## LaNi9Si2 (I4_1/amd)
r²SCAN results
magnetization M: 0.00 μB per atom

## PrPdAu (C2/m)
r²SCAN results
remark: 4f moments left out
magnetization M: 0.00 μB per atom

## Sc5Rh2Al4 (Pbam)
r²SCAN results
magnetization M: 0.00 μB per atom

## AgSbSe3 (Pnma)
r²SCANh results
magnetization M: 0.00 μB per atom

## C14 Laves phase TiFe2 (P63/mmc)
r²SCAN results
magnetization M: 1.14 μB per atom

## MnGa3(NO2)4(NO3)16 (P1)
r²SCAN+rVV10 results
remark: the magnetic order is undecided
magnetization M: 0.05 μB per atom

## InAsO3 (R3m)
r²SCAN results
magnetization M: 0.00 μB per atom

## Sn8Ge7TaF48 (Fmmm)
r²SCAN0 results
remark: the magnetic order is undecided
magnetization M: 0.02 μB per atom

## CaBiMg28Cr2O32 (Cm)
HSE06 results
remark: the magnetic order is undecided
magnetization M: 0.02 μB per atom

## Y4RhGa3 (Pmm2)
r²SCAN results
remark: the magnetic order is undecided
magnetization M: 0.10 μB per atom

## Hf3TlC2 (P6_3/mmc)
r²SCAN+rVV10 results
magnetization M: 0.00 μB per atom

## orthorhombic BiCrO3
r²SCAN+U results
magnetization M: 0.00 μB per atom
observed: BiCrO3 (C2/c): saturation moment per atom = 0.01 μB (in a saturating field, approximate weak net moment of antiferromagnet, below 120 K)

## Ni2PtSi4 (C2/m)
r²SCAN results
magnetization M: 0.00 μB per atom

## chalcopyrite AgInSe2 (I-42d)
r²SCAN+rVV10 results
magnetization M: 0.00 μB per atom

## GaGeO3 (C2/c)
HSE06 results
magnetization M: 0.00 μB per atom

## PrPdIn5 (P4/mmm)
r²SCAN results
remark: 4f moments left out
magnetization M: 0.00 μB per atom